rev-vdW-DF2 gives free-standing 2H-WSe2 monolayer with Ni at the Se site (remark: a lower bound, as the guest's own compounds aren't counted; not checked against measurements) a neutral defect formation energy (W-rich, Ni from fcc Ni) of 2.28 eV and a neutral defect formation energy (Se-rich, Ni from fcc Ni) of 3.02 eV.
r2SCAN+rVV10 predicts that rhenium atom replacing molybdenum next to a missing sulfur atom in a free-standing 2H-MoS2 monolayer (remark: not checked against measurements) has a formation energy when neutral (from hcp Re, bcc Mo and α-S) of 4.04 eV.
hybrid DFT (HSE06) predicts that Fe_W + H adatom pair in a suspended 2H-WS2 monolayer (remark: a hybrid suits the metal reservoir poorly; a lower bound, as the guest's own compounds aren't counted; not checked against measurements) has a neutral-state formation energy ΔH_f (W-rich limit, Fe in equilibrium with bcc Fe and H with H2 gas) of 3.71 eV and a neutral-state formation energy ΔH_f (S-rich limit, Fe in equilibrium with bcc Fe and H with H2 gas) of 0.97 eV.
rev-vdW-DF2 gives a single Na atom adsorbed on a suspended 2H-MoSe2 monolayer (remark: depends on the cell's size; not checked against measurements) a neutral defect formation energy referenced to bcc Na of 0.02 eV.